DFT results

crystal	symmetry	method	result
In2TeCl6	Fm-3m	r2SCAN+rVV10	net magnetization 0.00 Bohr magnetons per atom
tetragonal BeOsGe	P4/nmm	r²SCAN	crystal density 11.85 g/cm^3; atomisation energy per atom 5.32 eV/atom; total density of states (TDOS) at E<sub>F</sub> 0.013 per eV per atom